Ca3Mg2Pd3 (P63/mcm) by DFT (r2SCAN) => cell volume per atom 22 Å^3/atom
Mn$_4$Cr$_3$Se$_8$ (#166) by DFT (r2SCAN) => cell volume per atom 21 Å^3/atom
CrP5O15 (P21/m) by r2SCAN+U+rVV10 => cell volume per atom 14 Å^3/atom
RbCo$_2$Se$_3$ (#63) by DFT (r2SCAN) => cell volume per atom 26 Å^3/atom